Simulation summary

r²SCAN+rVV10 gives BeCu$_{2}$GeSe$_{4}$ (#121) a net moment of 0.00 μB/atom.
DFT-r2SCAN gives Sc6Pd7Al16 (Fm-3m) a net moment of 0.00 μB/atom.
DFT-HSE06 predicts that cubic PbZrO3 (Pm-3m) has a net moment of 0.00 μB/atom.
DFT-r2SCAN predicts that CdInRh (#70) has a net moment of 0.00 μB/atom.
r²SCAN+U predicts that MoO$_{5}$V (#62) has a net moment of 0.00 μB/atom.
DFT-HSE06 gives CuHgPS$_{2}$Si (#20) a net moment of 0.00 μB/atom.
DFT-r2SCAN gives Li$_{47}$MoNO$_{23}$ (#6) a net moment of 0.00 μB/atom.
DFT-r2SCAN predicts that CaUSb2 (R-3m) has a net moment of 0.00 μB/atom.
DFT-r2SCAN gives AlY$_{2}$Zn$_{16}$ (#160) a net moment of 0.00 μB/atom.
DFT-r2SCAN predicts that Mg$_{2}$Pd$_{5}$Si (#55) has a net moment of 0.00 μB/atom.
DFT-r2SCAN gives Mg$_{3}$Pd$_{2}$Te (#139) a net moment of 0.00 μB/atom.
DFT-r2SCAN gives Sc2Rh3Al9 (C2/c) a net moment of 0.00 μB/atom.